Formula & Symmetry & Case & Theory & Calculated E_gap [eV] & experimental value \\
\hline
SiC & P42/mnm & -0.8% biaxial strain in the (001) plane & r2SCANh & 3.03 & unstrained SiC (4H, P63mc): band gap 3.3 eV (approximate) \\
MoBa3O6 & C2/m, #12 & -1% biaxial strain in the (010) plane & PBE0+SOC & 4.08 & - \\